Computed values

MACE-MPA-0+D3(BJ) (machine-learned potential) gives the (110) surface of HfSiO4 (F-43m) (5.8 Å film) a specific surface energy of 0.49 J/m². r2SCAN predicts that the (110) surface of TiHfCN (P4/mmm) (6.7 Å film) (remark: doubtful: it includes the strain energy of another functional's geometry) has a specific surface energy of 1.48 J/m². PBE gives a (010)-oriented ordered Cd<sub>0.5</sub>Zn<sub>0.5</sub>O surface (Pmc2<sub>1</sub>, orthorhombic) (18.2 Å thick film) a specific surface energy of 0.74 J/m². PET-OMat-S (machine-learned potential) gives the (0001) surface of rhombohedral Bi (R-3m) (15.5 Å film) a specific surface energy of 0.23 J/m². When Bi (phase not stated) is measured, the mean surface energy is 0.55 J/m² (523 K). MACE-MPA-0 (machine-learned potential) gives the (010) surface of Ta2Nb2CN3 (C2/m) (7.5 Å film) a specific surface energy of 2.17 J/m². PBEsol gives the (11-20) surface of CoAg2Sn2 (P-6m2) (4.4 Å film) a specific surface energy of 1.01 J/m². PBEsol gives the (100) surface of epsilon-Cu3Sn (Pmmn) (4.3 Å film) a specific surface energy of 1.10 J/m². PET-OMat-S (machine-learned potential) predicts that a (10-10)-oriented HfSi surface (P6<sub>3</sub>/mmc, hexagonal) (12.9 Å thick film) has a specific surface energy of 1.29 J/m².